Calculated properties

At the r²SCAN-L level, a neutral native Zn interstitial in Sc2Au2Zn3 in C2/m (28-atom cell) shows a density of electronic states g(E) within roughly 0.4 eV on either side of the Fermi level of 0.514 states/eV per atom.
At the PBEsol level, AuCu2Sn3 in P6_3/mmc shows a density of electronic states g(E) within roughly 0.4 eV on either side of the Fermi level of 0.321 states/eV per atom.
According to PBEsol, a neutral S vacancy (next to 2 Ta and 1 W) in a sheet of TaWS2Se2 (36-atom cell) (remark: doubtful: the average over energy may be far from the value at the Fermi level itself, and can even change the other way) has a density of electronic states g(E) within roughly 0.4 eV on either side of the Fermi level of 0.417 states/eV per atom.
At the rVV10 level, a Be substitutional on Pt in PtTe in R-3m (1 in 14) shows a density of electronic states g(E) within roughly 0.4 eV on either side of the Fermi level of 0.512 states/eV per atom.